Computed values

orthorhombic HfNb2Si6 (C222); DFT (PBEsol) (remark: without LO-TO splitting); maximum zone-center phonon frequency (no LO-TO splitting): 393 cm⁻¹
trigonal Al2BP3 (P3m1); rSCAN; theoretical Eg^dir: 1.533 eV
K2MgSnTe4 (I-42m); DFT (PBEsol); mean atomic volume: 33 Å³/atom
Mg6Ga2N (Fm-3m); r²SCAN+SOC; theoretical bandgap: 0.0 eV
B2 CoAl; r²SCAN+rVV10; density of electronic states g(E) within roughly 0.4 eV on either side of the Fermi level: 0.454 states/eV per atom
orthorhombic EuMnSbF (Pmmn), at 1.5 GPa; DFT (PBEsol) (remark: without LO-TO splitting); maximum zone-center phonon frequency (no LO-TO splitting): 275 cm⁻¹
tetragonal VFe2 (I4/mmm); MACE-MPA-0 (machine-learned potential); lowest optical-branch frequency at the BZ center (negative for an imaginary mode): 156.8 cm⁻¹
ZrNi2Si2 (I4/mmm), -1.2% biaxial strain in the (001) plane; WC; density of electronic states g(E) within roughly 0.2 eV on either side of the Fermi level: 0.626 states/eV per atom
hexagonal TaCuGe (P63/mmc), on the lattice of ZrCuGe; DFT-LDA; theoretical bandgap: 0.0 eV
PbSnS2 (P21/m); rVV10; heat of formation: -0.6 eV atom⁻¹
tetragonal Li5Pt (P4/mmm); DFT (PBEsol); heat of formation: -0.2 eV atom⁻¹
hexagonal BaHgO2 (P63/mmc); r2SCAN meta-GGA; theoretical bandgap: 2.9 eV
Be3ZnS2Se2 (R3m), -4.5% biaxial strain in the (0001) plane, other dimensions held; r2SCAN meta-GGA; static dielectric constant: 8
monoclinic RuPt5Al6 (C2/m); r2SCAN meta-GGA; density of electronic states g(E) within roughly 0.4 eV on either side of the Fermi level: 0.320 states/eV per atom; highest phonon frequency at q = 0 for the cell used in the calculation: 374.8 cm⁻¹
tetragonal GaAl2BN4 (I-42m), -1% biaxial strain in the (001) plane; HSE06 hybrid DFT; theoretical bandgap: 4.4 eV
tetragonal Ta2Si (I4/mcm); r²SCAN-L; density of electronic states g(E) within roughly 0.2 eV on either side of the Fermi level: 0.542 states/eV per atom